Crystal  Space group  Theory  Remark  Formation enthalpy [eV atom⁻¹]  measured
La4Mn3FeSi4  Pmm2, #25  MACE-MPA-0 (machine-learned potential)  -  -0.55  -
ordered Sn0.5Ge0.5Pb7  Amm2, #38  PBE  -  0.24  -
VMn2Sn  Ama2  PBEsol  doubtful: it includes the strain energy of another functional's geometry  0.03  -
CdZnGe2O6  R3, #146  r²SCAN  doubtful: it includes the strain energy of another functional's geometry  -1.71  -
ordered AlTe0.5Se0.5  P3m1, #156  rev-vdW-DF2  -  -0.53  -
ordered Zr0.5Ti0.5N  Cm, #8  PBEsol  -  -1.90  -
YScBN3  Imm2, #44  PBEsol  -  -0.94  -
Cu2ScAlO4  P-3m1, #164  SevenNet-l3i5+D3(BJ) (machine-learned potential)  -  -2.18  -
Ge2SiN4  Pm  PET-OMat-S (machine-learned potential)  -  -0.44  -
SrCu2P2O6  I4/mcm, #140  MACE-MPA-0 (machine-learned potential)  -  -1.46  -
Ti2VC2N  I4mm, #107  WC  doubtful: it includes the strain energy of another functional's geometry  -1.23  -
Pb2ZrTiO6  P4mm, #99  PBE  -  -2.40  -
InGaNSb  P3m1, #156  LDA  -  -0.10  -
MgZnI4  P2/m  PBEsol+D3  -  -1.21  -
Sr2SbNbO6  P4/mmm, #123  SevenNet-0 (machine-learned potential)  -  -2.38  -
SVO4F  Pnma, #62  PBE+U  -  -2.31  -
TiTa2Ge2Si4  C2  PBE  -  -0.43  -
Ge3SiO8  Cmmm  PBE  -  -1.85  -
Pt2Ge  P63/mmc  TPSS  doubtful: it includes the strain energy of another functional's geometry  -0.25  -
LiInTe2  I4/mcm, #140  PET-MAD-S 1.6 (machine-learned potential)  -  -0.63  -
zinc blende AlAs  F-43m, #216  PBE+D3  -  -0.48  formation enthalpy = -27 kcal/mol
VWSi4  F222, #22  MACE-MPA-0 (machine-learned potential)  -  -0.40  -
α-WO3  P4/nmm, #129  PBE  doubtful: it includes the strain energy of another functional's geometry  -2.23  WO3 (P21/c): formation enthalpy = -200.84 kcal/mol (298 K)
CuAu-I ordered In0.5Ga0.5As  -  LDA  -  -0.24  -